Calculations on RuRhGa2 intermetallic [P4/mmm, #123] with r²SCAN+rVV10 yield an average volume per atom of 13 Å^3/atom.